- YGa2 in P6/mmm, +3% uniaxial strain along [0001], other dimensions held: LDA density of states within about 0.2 eV of the Fermi level 0.403 states/eV per atom, mean Fermi velocity 6.474 10⁵ m/s, energy relative to the unstrained cell 4.515 meV/atom, uniaxial stress, positive in tension 2.932 GPa
- CeRh₂As₂ in P4/nmm: PBE (remark: doubtful) density of states within about 0.2 eV of the Fermi level 1.349 states/eV per atom, spin polarisation near the Fermi level 44.35 %
- CdMnSeTe in I4̄m2, on the lattice of CdZnSeTe: PBE largest spin moment on one atom 4.265 μB
- NbTiMoN3 in Amm2, +0.8% biaxial strain in the (001) plane: LAK computed band gap 0.00 eV
- rock-salt LaSb, at 1 GPa: PBE (remark: doubtful) density of states within about 0.2 eV of the Fermi level 0.141 states/eV per atom
- WFe2Al in Fm-3m, on the lattice of NbFe2Al: PBE mean distance to the nearest neighbour 2.563 Å, mean distance from the W site to its 8 nearest neighbours 2.563 Å
- SrTiO₃ in P4mm, +0.8% biaxial strain in the (001) plane: PBE (remark: doubtful: it includes the strain energy of another functional's geometry) energy relative to the unstrained cell -2.782 meV/atom
- Al₅N₂Sb₂As in C2: PBEsol (remark: doubtful: the gap is so narrow that the bands may be crossed or inverted) computed smallest direct gap 0.268 eV
- CsAuSe in Cmcm, +0.75% biaxial strain in the (001) plane: PBEsol (remark: without LO-TO splitting) highest zone-center phonon frequency 234 cm-1
- LuS₂ in P4/nmm: SevenNet-l3i5 (machine-learned potential) volume 18.7 Å³/atom
- ScPb₂NbO₆ in P4/mmm: mBJ (remark: doubtful) hole mass (harmonic mean over directions) 0.600 m_e
- Al4PAs3 in Amm2: r²SCAN+rVV10 volume 22.1 Å³/atom
- ordered Cd₀.₅Zn₀.₅Te in P3m1, -3% biaxial strain in the (0001) plane: PET-OMAD-S (machine-learned potential) volume 29.8 Å³/atom
- YGaAlN₃ in Cm: AM05 (remark: doubtful: it includes the strain energy of another functional's geometry) formation energy -1.10 eV/atom
- GeSSe in P3m1: PET-MAD-S 1.6+D3(BJ) (machine-learned potential) lowest optical phonon at the zone centre (negative if imaginary) 137.2 cm⁻¹
- CuHg₃S₄ in Pmm2: PBEsol lattice constant a 3.977 Å, lattice constant b 8.076 Å, lattice constant c 5.693 Å, density 7.206 g/cm³, mean distance to the nearest neighbour 2.393 Å, shortest distance from S to its first shell of neighbours 2.259 Å
- wurtzite Si₀.₅Ge₀.₅ in P6₃mc: PBEsol volume 21.4 Å³/atom
- PtCuSn₂ in P3̄m1, -1% biaxial strain in the (0001) plane: PET-OMat-S (machine-learned potential) energy relative to the unstrained cell 1.736 meV/atom, mean in-plane stress, positive in tension -1.389 GPa
- Fe2CoPt in Pmmm: EAM (force field) lowest optical phonon at the zone centre (negative if imaginary) 86.82 cm⁻¹
- Al2AsN in P4/mmm, -4.5% uniaxial strain along [100]: r²SCAN volume 13.2 Å³/atom
- Pb₂TiMnO₆ in Fm3̄m: PBEsol+U (remark: not the ground state) hole mass (harmonic mean over directions) 0.406 m_e, largest spin moment on one atom 2.920 μB
- TaCrMoC₃ in P3m1: PBE density 9.936 g/cm³, mean distance to the nearest neighbour 2.147 Å, lattice constant a 3.095 Å, lattice constant c 7.350 Å, mean distance from the Cr site to its 6 nearest neighbours 2.107 Å
- ordered Sn₀.₂₅Si₀.₇₅C in P3m1: PET-OMAD-S (machine-learned potential) volume 11.7 Å³/atom
- LiCo₂O₄ in Imma: HSE03 (remark: not the ground state) largest spin moment on one atom 2.983 μB